Computed values

With HSE06 on r²SCAN geometries, we obtain for an O atom (bonded to 3 In and 1 Zn; to 3 In without the defect; 3.64 Å from the defect) at interstitial H (charge +1; as a hydroxyl; nearest metals Zn at 2.6 Å, In at 2.7 Å, In at 2.8 Å, Ga at 3.2 Å and Ga at 3.2 Å) in reduced-density amorphous InGaZnO₄ (ρ = 5.53 g cm⁻³) (remark: such values missed their lab check; a learned potential made the glass; includes a lasting rearrangement of the glass) a nuclear quadrupole coupling constant C_Q of ¹⁷O of 2.03 MHz.